Simulation summary

formula	case	functional	remark	result
hydroxylated β-Ga2O3(010) at a terminal OH coverage of 5.8 nm⁻² and a bridging OH coverage of 5.8 nm⁻²	N atom (in C9H24HfN3; bonded to 2 C and Hf; one of 3 alike) of the adsorbed product of the step O-H* + Hf(NEtMe)4 → O-Hf(NEtMe)3* + HNEtMe, adsorbed at a surface density of 0.73 × 10¹⁴ per cm²	r2SCAN ΔSCF on r2SCAN+rVV10 geometries	not checked against measurements; the product may have lower forms	initial-state part of the N 1s shift (relative to N bonded to 2 C and Hf in gaseous Hf(NEtMe)4) -0.19 eV
adsorbate-free Ru (0001) facet	N atom (bonded to 2 C and Zr) of intact adsorbed Zr(NEtMe)4, adsorbed at a surface density of 0.63 × 10¹⁴ per cm²	r2SCAN ΔSCF on r2SCAN+rVV10 geometries	not checked against measurements	initial-state part of the N 1s shift (relative to N bonded to 2 C and Zr in gaseous Zr(NEtMe)4, after adding the adsorbate-free surface's work function) 1.75 eV
pseudomorphic Al0.25Ga0.75N on GaN(0001)	N atom (bonded to 1 Al at 1.90 Å and 3 Ga at 1.95 to 2.00 Å; 3.1 Å from the defect's centre; 1.6 Å into the Al0.25Ga0.75N from the interface at the N face (000-1) of GaN) at an N vacancy (charge 0; spin moment 1 μB; 1.6 Å into the Al0.25Ga0.75N from the interface at the N face (000-1) of GaN) in a stack	PBEsol ΔSCF on HSE06 geometries	atoms' shifts narrowly missed their lab check; one small model of the interface; the alloy is an ordered stand-in	initial-state part of the N 1s shift (relative to the same atom without the defect) 0.15 eV; final-state (screening) part of the N 1s shift (relative to the same atom without the defect) -0.16 eV
clean (100)-oriented TiN surface	N atom (in C4H13N2Si; bonded to 2 C and Si) of the adsorbed product of the step SiH(NMe2)3 → SiH(NMe2)2* + NMe2*, adsorbed at a surface density of 0.86 × 10¹⁴ per cm²	r2SCAN ΔSCF on r2SCAN+rVV10 geometries	its lab check passed, but had no case like this; the program warned about the relaxation's electronic state; the product may have lower forms	initial-state part of the N 1s shift (relative to the substrate's own line) -0.14 eV
pristine β-Si3N4(0001)	surface N atom (bonded to 2 Si, and to Ta of the adsorbate; 0.2 Å below the adsorbate-free surface's top heavy atom) beside intact adsorbed TaCl5, adsorbed at a surface density of 0.67 × 10¹⁴ per cm²	r2SCAN ΔSCF on r2SCAN+rVV10 geometries	its lab check passed, but had no case like this; the surface is metastable, as it has a lower form; partly dissociated, with a bond stretched by over 18%	initial-state part of the N 1s shift (relative to the substrate's own line) 1.42 eV